| Compound | Case | Functional | Remark | Initial-state contribution to the defect-induced Si 2p binding-energy shift of an atom 0.0 Å from the defect's center [eV] | Initial-state contribution to the defect-induced O 1s binding-energy shift of an atom 1.6 Å from the defect's center [eV] | Initial-state contribution to the defect-induced Si 2p binding-energy shift ΔEB, averaged over 2 atoms at a distance of 2.3 Å from the defect center [eV] | Initial-state contribution to the defect-induced Si 2p binding-energy shift of an atom 3.1 Å from the defect's center [eV] | Initial-state contribution to the defect-induced Si 2p binding-energy shift ΔEB, averaged over 2 atoms at a distance of 3.3 Å from the defect center [eV] | Initial-state contribution to the defect-induced Si 2p binding-energy shift ΔEB, averaged over 3 atoms at a distance of 3.8 Å from the defect center [eV] |
|---|---|---|---|---|---|---|---|---|---|
| HfO2/SiO2 on Si(001) (model 2) | Si dangling bond (backed by two Si and one O) (charge +1; 1.0 Å into the Si from the Si/SiO2 interface at the channel's upper face; nearest its centre are Si at 0.0 Å, O at 1.6 Å and Si at 2.3 Å) in a stack | PBEsol on HSE06 geometries | atoms' shifts narrowly missed their lab check; one small model of the interface | 1.34 | 0.94 | 0.66 | 0.45 | 0.46 | 0.31 |